DFT results

PBEsol run on Li7SbO6 [R3, No. 146], point defect Vac_{Li}[0] (site 3 of 3), 28-site supercell, all Δμ = 0 relative to the elemental phases finished: E_form = 3.94 eV
PBE+D3 run on Ga5P2AsSb2 [Cm], neutral As-on-Sb antisite (site 1 of 2), 30-atom cell, from the pure elements (remark: doubtful: it includes the strain energy of another functional's geometry) finished: E_form = -0.58 eV
LDA run on 1T-PtSe2, two-dimensional crystal, 2-layer-thick film finished: conduction band minimum below the vacuum level = 4.91 eV
PBE run on Fe3Re, slab model of the (0001) surface, ~10 Å thick ({0001} of the parent hexagonal lattice), outermost Fe replaced by Os (remark: doubtful) finished: work function Φ = 5.31 eV